HISS gives substitutional carbon on the silicon site in the vicinity of the polar-face 4H-SiC/SiO2 interface (amorphous SiO2 on 4H-SiC(000-1) (C face), interface no. 2, 2.3 Å from the interface into the SiO2, site with 4 O nearest neighbours) (remark: one site in one model; includes a wider rearrangement of the stack; involves a charge that breaks a bond of the interface's own; not converged with the cell's size; the same calculation in HSE06 missed its lab check) a position of the 0/-2 charge transition level relative to the valence-band maximum of 4H-SiC of 3.12 eV.